* Ti2Si (I4/mcm, #140): DFT (PBEsol) volume 15.1 Å³/atom
* Zr3TiO8 (Cmmm, #65): HSE06 hybrid DFT volume 12.1 Å³/atom